First-principles data

formula  symmetry  theory  calculated energy band gap [eV]
manganese orthoborate  Pnnm  DFT-HSE06  4.2
ordered K0.5Na0.5UO3  Pmc21  r2SCAN+U  2.4